Simulation summary

Within optB86b-vdW on r2SCAN geometries, Ga impurity in W2C (ditungsten carbide) (#162) (chemical potentials bounded by the elemental phases or spontaneous vacancy formation, competing compounds not considered) (remark: not checked against measurements) is found to have an equilibrium E_a for interstitial diffusion from the ground-state site, W-rich of 4.06 eV and an equilibrium E_a for interstitial diffusion from the ground-state site, C-rich of 4.14 eV.
Within B3LYP-D4/C-PCM, TS3 of OH⁻ attack on the Si-Si bond of the silicon cluster model Si(SiH3)2(OH)-SiH3 in aqueous solution (2 further explicit waters, etchant at 1 mol/L, associative path; at this point: H transfer) is found to have a length of the Si–Si bond to the leaving group of 3.997 angstrom and a magnitude of the imaginary vibrational frequency of 1057 1/cm.